When NiAs-type MnSe is calculated with spin-polarised G0W0@HSE06 (with PBE+U's spin-orbit coupling added), the splitting between majority- and minority-spin CBMs (HSE06-based G0W0, SOC included) is 0.00 eV, the HSE06+G0W0 band gap with spin-orbit coupling is 2.57 eV and the energy of the lowest unoccupied d state above the CBM (G0W0 on HSE06, with SOC) is 0.00 eV.